Hf6NbC4N3 (R3m), +2% biaxial strain in the (11-20) plane, other dimensions held / r²SCAN / computed VBM–CBM gap: 0.00 eV
SnSiO4 (#65), -3% biaxial strain in the (100) plane / GGA-PBEsol / computed minimum vertical band gap: 2.533 eV
La5YO9 (#146), +3.6% biaxial strain in the (0001) plane / LDA / effective mass of electrons: 1.14 m_e
Ni4AlSi (#187) / r2SCAN+rVV10 (remark: doubtful: it includes the strain energy of another functional's geometry) / heat of formation: -0.48 eV/atom
Ba2ZrSnO6 (#225), at 8 GPa / GGA-PBEsol / calculated density: 7.066 g/cm³ / mean nearest-neighbor separation: 2.208 Å / shortest interatomic distance involving Sn: 2.035 Å
NaSb2NbO6 (P4mm), at 4 GPa / optB86b-vdW / effective mass of electrons: 0.56 m_e
δ2-molybdenum mononitride / LAK / density of electronic states g(E) within roughly 0.2 eV on either side of the Fermi level: 0.462 states/eV per atom / mean carrier speed at the Fermi energy: 7.046 10⁵ m/s
CdZn2Te3 (#156) / GGA-PBEsol / effective mass of electrons: 0.07 m_e
ZnCdPbO3 (#99) / LDA (VWN) / computed VBM–CBM gap: 0.00 eV
ruthenium tetraboride (#58), +2.4% uniaxial strain along [100] / GGA-PBE / a-axis length: 4.871 Å / b: 5.519 Å / c-axis length: 3.090 Å / calculated density: 5.770 g/cm³ / mean nearest-neighbor separation: 1.811 Å / shortest B–X distance (X in the first shell): 1.735 Å
SiSn (#186) / GGA-PBEsol (remark: doubtful: the gap is so narrow that the bands may be crossed or inverted) / computed minimum vertical band gap: 0.123 eV
Si6GeC5 (P31m), -1% biaxial strain in the (0001) plane / GGA-PBE / computed minimum vertical band gap: 1.420 eV